Computed values

Formula  Symmetry  Theory  Result
CeRe$_{4}$B$_{4}$  P4$_{2}$/nmc  r²SCAN  volume per atom 12.2 Å3/atom
RbClF2  I4/mcm  diffusion Monte Carlo on cohesion (with LDA's fixed nodes)  atomisation energy per atom calculated with diffusion QMC 2.61 eV/atom
Ba$_{2}$PdO$_{2}$Cl$_{2}$  I4/mmm  HSE  computed band gap E$_{g}$ 0.55 eV
HgCdSiTe4  I-4  HSE  computed band gap E$_{g}$ 1.35 eV
Ba3PoO6  P21/c  r²SCANh  heat of formation -2.25 eV/atom
TcH  P63/mmc  r²SCAN  bulk modulus K 313 GPa
HfCoGe  Pnma  r²SCAN  magnetization M 0.31 μB/atom
V$_{2}$Fe$_{4}$BeZn  R$\bar{3}$m  GGA-PBEsol  volume per atom 10.6 Å3/atom
CsNa3Th2F12  P-3  r²SCAN  heat of formation -3.84 eV/atom
Lu$_{2}$RuTe$_{2}$  I$\bar{4}$2d  r²SCAN  volume per atom 24.9 Å3/atom
Fe$_{3}$O$_{3}$(AsO$_{4}$)  R3m  r²SCAN+U  heat of formation -1.59 eV/atom
La$_{3}$ZrSb$_{5}$  P6$_{3}$/mcm  r²SCAN+rVV10  magnetization M 0.00 μB/atom
Cs$_{2}$InBi  Ibca  r²SCAN  crystallographic density D$_{x}$ 5.02 g/cc; decomposition energy ΔE$_{d}$ (compound minus competing phases) 75 meV per atom; atomization energy per atom 1.93 eV/atom
monoclinic AlCl₆Fr₃  P2₁/m  r²SCAN+rVV10  magnetization M 0.00 μB/atom
La2Ni2Br  P-6m2  GGA-PBE  volume per atom 25.0 Å3/atom
Zr$_{2}$Mo$_{2}$I$_{5}$Cl$_{9}$  P1  r²SCAN+U  volume per atom 38.6 Å3/atom